DFT results

a calculation of the electrons' pair interaction (RPA screening on LDA's bands, with Morel-Anderson retardation) gives NiV₃Zr₂ in P6₃/mmc an effective Coulomb repulsion μ* at a phonon energy scale of 25 meV of 0.10.

a calculation of the electrons' pair interaction (RPA screening on LDA's bands, with Morel-Anderson retardation) predicts that Rh₂Sc₃Y₂ in C2/m has an effective Coulomb repulsion μ* at a phonon energy scale of 25 meV of 0.16.

a calculation of the electrons' pair interaction (RPA screening on LDA's bands, with Morel-Anderson retardation) predicts that GeMoZr in Pnma has an effective Coulomb repulsion μ* at a phonon energy scale of 25 meV of 0.09.